Simulation summary

crystal	system	functional	remark	Fermi level above the 4H-SiC VBM at which charge states +1 and 0 have equal formation energy [eV]
interstitial C near the interface of SiO2 on 4H-SiC(1-100)	1.1 Å into the amorphous SiO2 from interface 1, bonded to 1 C + 1 O at charge +2, bonded to 1 O + 2 Si at charge -2	DFT (r2SCAN)	one site in one model; the same calculation in HSE06 missed its lab check	1.07